Computed values

Pt diffusion along the (10-12)[1-210] symmetric tilt grain boundary in hcp Ru; PBEsol (remark: the same calculation in r2SCAN missed its lab check); migration barrier of the pair of substitutional Pt and a vacancy on Ru sites (along [1-210]) 2.75 eV; migration barrier of the pair of substitutional Pt and a vacancy on Ru sites (along [10-1-1]) 3.02 eV